Computed values

When Cr2VAs2I2 (space group C2/m) (+2.4% uniaxial strain along [001]) is calculated with GGA-PBEsol, the volume is 22.7 Å³ per atom.